DFT results

1. (1 1 1)-oriented Co surface (space group Fm-3m), film thickness 6.0 Å: WC net moment 1.66 μB per atom
2. Si2GeN4 (space group P21/m), (010) surface, 7.4 Å film: revPBE+D3(BJ) computed smallest direct gap 1.043 eV
3. GeSi2C2Sn (space group P3m1), As substituting for Sn (site 1 of 2), 12.5% As: DFT (PBE) density of states within about 0.4 eV of the Fermi level 0.132 states/eV per atom
4. thallium gallium telluride TlGaTe<sub>2</sub> (space group I4/mcm): DFT (PBEsol) computed band gap 0.22 eV [measured: band gap = 1.2 eV (indirect)]
5. (11-20)-oriented wurtzite MgO surface, film thickness 16.5 Å: DFT (PBEsol) ionization potential 5.70 eV [measured: MgO (Fm-3m): ionisation energy = 6.7 eV (MIES)]
6. bismuth telluride Bi<sub>2</sub>Te<sub>3</sub> (space group R-3m), two-dimensional crystal, thickness of 2 layers: rev-vdW-DF2 electron affinity 4.70 eV [measured: Bi2Te3 (R-3m): electron affinity = 5.2 eV]
7. scandium cadmium carbide Sc<sub>3</sub>CdC (space group Pm-3m): DFT (PBEsol) (remark: doubtful) density of states within about 0.4 eV of the Fermi level 0.902 states/eV per atom
8. rock-salt MgSe (space group Fm-3m), (001) surface, 16.3 Å film: rSCAN surface energy 0.38 J/m²
9. Ca10ZnCdO12 (space group C2/m): r2SCAN meta-GGA volume 13.5 Å³ per atom
10. yttrium manganese aluminum antimonide Y<sub>2</sub>Mn<sub>2</sub>AlSb (space group Amm2), (0 1 0)-oriented surface, film thickness 7.9 Å: DFT (PBEsol) mean distance to the nearest neighbour 2.624 Å, distance between the film's outermost nuclei 6.321 Å, shortest distance between two atoms 2.178 Å
11. sinoite (Si<sub>2</sub>N<sub>2</sub>O), S-on-N substitution, substituted fraction x = 1/12: DFT (PBE) substitution energy 4.80 eV
12. (0 0 1)-oriented intermetallic Co<sub>2</sub>Cu surface (space group P2/m), film thickness 18.2 Å: r2SCAN meta-GGA work function 4.94 eV